DFT results

KTaO3 in its perovskite form, (001)-oriented film under -1% biaxial strain, space group P4mm, pseudocubic setting with a ≤ b by r²SCAN+rVV10 (remark: not checked against measurements; functionals disagree on how polar it is) => average Ta polar off-centering along a 0.000 angstrom, average polar displacement of Ta along b 0.000 angstrom, average polar displacement of Ta along c 0.052 angstrom